First-principles data

## cyclo[CH(SiI)CHCHCHCH]* → cyclo[CH(Si)CHCHCHCH]* + I* on the Si-terminated (111) surface of CoSi2
harmonic transition-state theory on RPBE//rev-vdW-DF2 results
log₁₀ of the forward rate constant k_f (s⁻¹) at 200 °C: 12.5
log₁₀ of the forward rate constant k_f (s⁻¹) at 300 °C: 12.9
log₁₀ of the forward rate constant k_f (s⁻¹) at 400 °C: 13.1
log10 of the reverse reaction rate per site in s⁻¹ at unit coverages and 300 °C: 4.2

## adsorbed AlF on the (111) surface of molybdenum, 1.2 nm² surface supercell
optB88-vdW//rev-vdW-DF2 results
remark: not checked against measurements
average adsorption energy per adsorbate at a coverage of 0.8 nm⁻² (negative if bound): -2.97 eV
average adsorption energy per adsorbate at a coverage of 3.3 nm⁻² (negative if bound): -3.03 eV
average adsorption energy per adsorbate at a coverage of 5.8 nm⁻² (negative if bound): -2.97 eV
average adsorption energy per adsorbate at a coverage of 7.5 nm⁻² (negative if bound): -2.95 eV
average adsorption energy per adsorbate at a coverage of 9.2 nm⁻² (negative if bound): -2.88 eV
average adsorption energy per adsorbate at a coverage of 11.6 nm⁻² (negative if bound): -2.83 eV